Simulation summary

r2SCAN gives the In_i⁰ defect in Ca2Pt3InAl4 in P-4m2 (30-site supercell, all Δμ = 0 relative to the elemental phases) an energy of formation of 1.47 eV. PBEsol predicts that the Va_O⁰ defect (2-fold site) in lead titanate in P2_1/m (30-site supercell, all Δμ = 0 relative to the elemental phases) (remark: doubtful: it relaxed to a cell whose proportions differ from the given one's by over 8%) has an energy of formation of 4.49 eV. r2SCAN predicts that the Mn_Ni defect (site 1 of 2) in BaNi4O8 in R-3m (1 of 8 replaced) (remark: doubtful: the cells may differ in a second way, such as a distortion that only some of them made, so their differences needn't come from the stated change) has a DOS within ~0.4 eV of EF of 0.281 states/eV per atom and a spin polarization around the Fermi energy of 55.21 %. vdW-DF-cx predicts that the Hf_Ta defect in TiTaCo2Al4 in P4mm (1 of 4 replaced) has a DOS within ~0.4 eV of EF of 0.709 states/eV per atom.